1. clean W(110), tetrakis(dimethylamido)titanium adsorbed, 1.13 nm² supercell, gas pressure 10 Pa: transition-state theory on rev-vdW-DF2//r2SCAN+rVV10 (remark: this method missed its lab check on desorption) log10 θeq of the intact molecule at 250 °C, neglecting reactions 0.0
2. polar o-phase (Pca21) Hf0.5Zr0.5O2 (110) film with 8 layers of metal ions and vacuum on both sides, spontaneous polarization along c, Hf/Zr/Hf/Zr plane sequence, top and bottom surfaces each with 5 H2O added per 37 Å²: r2SCAN+rVV10 (remark: not checked against measurements) energy measured from the monoclinic (P21/c) bulk and a reservoir of free H2O at 0 K -235.3 meV per cation, relative energy of the parent bulk polymorph, referenced to bulk monoclinic P21/c 39.3 meV per cation
3. the reactant complex of the gas-phase reaction Si(CH3)3(N(CH3)2) + Si(OH)3(Si(OH)3) → Si(CH3)3(Si(OH)3) + Si(OH)3(N(CH3)2), singlet; second reactant: a molecular model of an oxygen vacancy, which is an Si-Si bond; surface modeled: silica: ωB97X-D3(BJ) entropy difference ΔS vs. free reactants (298 K, 1 bar) -186.5 J/(mol K), Hirshfeld charge of the first reactant fragment 0.13 e
4. InGaZnO4 in a low-density amorphous state at 5.53 g/cm³, O atom (bonded to 2 In and 3 Zn; to 1 In and 3 Zn without the defect; 3.58 Å from the defect) at interstitial H (charge +1; as a hydroxyl; nearest metals In at 2.5 Å, Zn at 2.6 Å, In at 2.6 Å, Zn at 2.7 Å and Ga at 2.9 Å): LAK on r2SCAN geometries (remark: such values missed their lab check; a learned potential made the glass; includes a lasting rearrangement of the glass) C_Q (e²qQ/h) of ¹⁷O -2.07 MHz
5. a-Al2O3 slab with 7.2 surface OH per nm², reaction O-H* + MoF6 → O-MoF5* + HF at a full inhibitor layer of acetic acid (bound by AcOH + OH* → C2H3O2* + H2O; 5.4 per nm²), less one molecule per cell,, cell footprint 1.11 nm²: r2SCAN+rVV10 (remark: not checked against measurements; one patch of a glass that a learned potential made; the reference layer relaxed to a lower form; the slab has a lower form) transition-state level, with the zero of energy at the separated reactants 1.02 eV, activation barrier from the adsorbed state 1.58 eV, inhibitor-induced shift in transition-state energy (inhibited minus uninhibited surface, each at its best site) 2.27 eV, ΔE, separated reactants → adsorbed products -0.35 eV, reaction energy from the separated reactants to the separated products 0.13 eV
6. the reaction ScBr* → Sc* + Br* on Al/Sc-terminated Al3Sc(111) precovered with 12.1 N per nm², 1.16 nm² cell: harmonic transition-state theory on optB88-vdW//rev-vdW-DF2 (remark: the same calculation in rev-vdW-DF2 missed its lab check on clean surfaces' barriers; the surface itself rearranges; the layer rearranges into a higher form than its reference, and a lower one may exist; the layer has a lower arrangement that the search missed; the barrier may be too high, as the path starts above the reactants' lowest state; the saddle has no imaginary mode on a rigid slab; may include a further rebuilding of the surface) decadic logarithm of the forward rate coefficient in s⁻¹ at 200 °C 1.3, decadic logarithm of the forward rate coefficient in s⁻¹ at 300 °C 3.2, decadic logarithm of the forward rate coefficient in s⁻¹ at 400 °C 4.6
7. aqueous conversion of [MoF(OH)3(H2O)2] (octahedral, triplet) to [MoF(OH)3(H2O)] (trigonal bipyramidal, triplet), H₂O(l) used to balance the equation: ωB97M-V/SMD//B3LYP-D4 with 12 explicit outer waters and a learned potential's vibrations (remark: not checked against measurements; unsure by about 10 kJ/mol) standard Gibbs free energy change at 25 °C 19.0 kJ mol⁻¹
8. Σ5 (310)[001] symmetric tilt coincidence-site-lattice boundary in CsCl-type NiAl with P occupying the Ni site, solute concentration at the boundary of 1 atom/0.78 nm²: RPBE (remark: not checked against measurements) solute-induced change in the work of separation per solute atom in the Rice-Wang model, solute staying where cleavage leaves it (negative = embrittling) -1.05 eV